Calculated properties

Formula & Symmetry & Case & Functional & Remark & Result \\
\hline
In-Ga-Zn oxide (amorphous, 1:3:2 metal atomic ratio) & - & Ga atom (bonded to 4 O; 3.91 Å from the defect) at interstitial H (charge -1; as H on metal; nearest metals Zn at 1.8 Å, In at 2.0 Å, Zn at 2.0 Å, Ga at 3.1 Å and Zn at 3.6 Å) & r2SCAN & such values missed their lab check; a learned potential made the glass; usually not the lowest form at this charge; includes a lasting rearrangement of the glass & quadrupole coupling C_Q of ⁷¹Ga 16.9 MHz; field-gradient asymmetry η 0.35 \\
Ti$_{2}$AlC & P6$_{3}$/mmc, #194 & vacancy-mediated lanthanum diffusion, on the Al sublattice, in a pair with one Al vacancy & RPBE on r2SCAN geometries & the same calculation in r2SCAN missed its lab check & activation energy of diffusion at a fixed vacancy concentration 0.33 eV \\
one added water molecule, intact or split into two hydroxyls, in amorphous In-Ga oxide (In:Ga = 2:1) & - & at a site beside a void where it rests at charge 0 as two hydroxyls, with O bonded to Ga at 2.05 Å, In at 2.15 Å, In at 2.35 Å, and O bonded to Ga at 2.10 Å, In at 2.13 Å, In at 2.23 Å & HSE06 (relaxed in HSE06) & a learned potential made the glass; not checked against measurements, and a related check on crystals missed; one site in one model & energy as two hydroxyls less that as the whole molecule -0.94 eV \\
amorphous In-Ga oxide (In:Ga = 1:1) & - & Ga atom (bonded to 4 O; 2.62 Å from the defect) at an O vacancy with one H 2.1 Å away (charge -1; as H on metal; the missing O was bonded to 2 In and 1 Ga; the metals nearest to the vacant site are Ga at 1.6 Å, In at 2.0 Å, In at 2.2 Å, In at 3.7 Å and Ga at 3.7 Å) & LAK on r2SCAN geometries & such values missed their lab check; a learned potential made the glass; it may ionize in a larger cell; metals trap two of the electrons, and in HSE06 such forms are almost never as stable as charge +1 & quadrupole coupling C_Q of ⁷¹Ga -19.5 MHz \\
wurtzite GaN alloyed with In at 8.33% of the cation sites & - & (0001) epitaxial film, -2% biaxial strain, alloy modeled by one Ga$_{44}$In$_{4}$N$_{48}$ SQS, polarization reversal of 48 formula units along the lowest path found without constraints & HSE06 on r2SCAN+rVV10 geometries & - & theoretical band gap (at the transition state) 3.0 eV \\
a 6-atom Re cluster on α-cristobalite SiO2(101) with 4.9 single silanols per nm² & - & lowest flat-lying form & r2SCAN+rVV10 & may include a change of the surface itself & shortest Re-Re distance within the cluster 2.24 Å; shortest distance to a surface O atom 2.12 Å; net Bader charge on the cluster 0.35 e; net Hirshfeld spin moment on the cluster 1.8 μB; adhesion energy against the free cluster frozen in this shape (positive if bound) 3.07 eV \\
vanadium mononitride (VN) & P-6m2, #187 & vacancy-mediated gold diffusion, substitutional on the V site, paired with a V vacancy, chemical potentials limited by the elemental phases or spontaneous vacancy formation, competing compounds neglected & RPBE on r2SCAN geometries & the same calculation in r2SCAN missed its lab check; a structure wasn't relaxed in its final electronic state; diffusion in real samples may be far faster & activation energy of diffusion with equilibrium vacancies (V-rich) 6.24 eV; activation energy of diffusion with equilibrium vacancies (N-rich) 4.29 eV \\
Nb-O bond breaking by HF₂⁻(aq) in Nb₂O₅ modeled as a NbO(OH)₂-ONbO(OH)₂ cluster & - & 3 additional explicit H₂O, etchant at 1 mol L⁻¹, path starting with binding of the new group at the metal center & ωB97M-V/C-PCM//B3LYP-D4 & this method missed its lab check; the change with temperature is unreliable; rough, as its top isn't a saddle; the metal has fewer neighbors than in many solids, so may react far more easily than its film; the metal may hold too few waters; ωB97M-V's barriers on metals are below measured ones; forms with a further bridge, which can be much lower, were left out & log10 of the Eyring rate per bond in s⁻¹ (80 °C, 1 mol/L of etchant) 3.4 \\
In-Ga-Zn oxide (amorphous, 2:1:1 metal atomic ratio) & - & O atom (neighbours In at 2.09 Å (which has 5 O), In at 2.13 Å (4 O), In at 2.29 Å (6 O), In at 2.30 Å (6 O); 2.55 Å from the defect) at an O vacancy (charge +2; the missing O was bonded to 3 In; nearest metals In at 2.2 Å, In at 2.5 Å, Ga at 2.7 Å, Zn at 2.7 Å and Zn at 2.8 Å), 1 eV smearing, energy calibration from the experimental ZnO peak position & r2SCAN with half a core hole & such values missed their lab check; a learned potential made the glass; includes a lasting rearrangement of the glass & onset of the O K-edge absorption (where the cross-section reaches 0.25 Mb) 531.09 eV; centroid of the O K-edge absorption (over 528 to 548 eV) 538.33 eV; peak energy of the O K-edge absorption (1st of 2 peaks) 532.5 eV; peak energy of the O K-edge absorption (2nd of 2 peaks) 538.4 eV \\
NiCl$_{2}$ (10-14) with one NiCl$_{2}$ unit added & - & reaction Ni* + 2 Cl* + 2 HI(g) → NiI2(g) + 2 HCl(g) at the added Ni atom (originally bonded to 4 Cl), 1.44 nm² slab cell & rev-vdW-DF2//r2SCAN+rVV10 & r2SCAN+rVV10 missed its lab check on which materials etch; a lower magnetic state may exist & overall reaction energy per atom removed 0.50 eV \\
HfF$_{4}$(s) & C2/c & etch reaction HfF4(s) + NH3(g) → HfF3(NH2)(g) + HF(g) & r2SCAN+rVV10 & - & overall reaction energy per atom removed 3.92 eV \\
RuAl(110)-supported Nb_2 cluster (bare support) & - & lowest-lying isomer found, unreacted with the support & r2SCAN+rVV10 & this method missed its lab check; the program warned about an electronic state; the slab's magnetism may be an artefact & binding energy per atom against isolated adatoms (positive if bound) -0.22 eV; energy to detach one atom as an isolated adatom -0.44 eV; energy per atom relative to the bulk metal 0.65 eV; binding energy per atom against free atoms (positive if bound) 6.11 eV \\
wurtzite GaN & P63mc & Be on Ga's site next to F on N's site, net spin 1 μB at charge 0 and 0 μB at charge -1 & HSE06 & one charge is never the lowest (negative U); such energies were too low in their lab check & vertical photoionization energy (electron release from charge -1) 1.65 eV; vertical emission energy if radiative (hole capture at charge -1) 1.56 eV \\
Rh(2,4-pentanedionate)2 surface species on (100)-oriented rhodium & - & acac: acetylacetonate & r2SCAN+rVV10//rev-vdW-DF2 & the same calculation in rev-vdW-DF2 missed its lab check & formation energy (against Rh(s), CH4(g), H2O(g) and H2(g)) 8.84 eV \\
an extra Rh atom in amorphous Hf2Si2O5N2 & - & mean over cells' lowest sites & r2SCAN+rVV10 on r2SCAN geometries & not checked against measurements; a learned potential made the glass; charge or spin leaves the guest in some cells & transition level above valence band (+3/+2) 0.85 eV \\
model structure 2 for the SiO$_{2}$-on-Si(001) system & - & O atom (bonded to 2 Si at 1.64 to 1.65 Å with an angle of 163°; 3.8 Å from the defect's centre; 2.4 Å into the amorphous SiO2 from the other interface) at interstitial H (charge +1; 5.4 Å into the amorphous SiO2 from the interface) in a stack & HSE06 & one small model of the interface & intrinsic-atomic-orbital (IAO) charge of O (ground state) -0.91 e \\